CaPt2AlSi (P4/nmm) by r2SCAN+SOC → density of electronic states g(E) within roughly 0.2 eV on either side of the Fermi level 0.543 states/eV per atom
TaMo (C2/m), (100) face, 7.9 Å film by r2SCAN+SOC (remark: doubtful) → density of electronic states g(E) within roughly 0.2 eV on either side of the Fermi level 0.679 states/eV per atom
TiMo2 (P-3m1), (10-11) face, 8.9 Å film by HSE06 → density of electronic states g(E) within roughly 0.2 eV on either side of the Fermi level 0.898 states/eV per atom
Mg4Pt2InAl (P-6m2), (11-20) face, 11.2 Å film by HSE06 → density of electronic states g(E) within roughly 0.2 eV on either side of the Fermi level 0.404 states/eV per atom
Ni2CuIn2, (11-20) slab, about 8 Å thick (on the ordered crystal's own axes), with Al for the outermost In by PBEsol (remark: doubtful) → density of electronic states g(E) within roughly 0.2 eV on either side of the Fermi level 0.597 states/eV per atom
Ag3SeF2 (Immm) by r2SCAN → density of electronic states g(E) within roughly 0.2 eV on either side of the Fermi level 0.251 states/eV per atom
MgGa2Al2 (I4/mmm), (100) face, 6.2 Å film by PBEsol+D3(BJ) → density of electronic states g(E) within roughly 0.2 eV on either side of the Fermi level 0.407 states/eV per atom
Ta5Mn4Rh (P4/mmm), (110) face, 8.5 Å film by HSE06 → density of electronic states g(E) within roughly 0.2 eV on either side of the Fermi level 0.442 states/eV per atom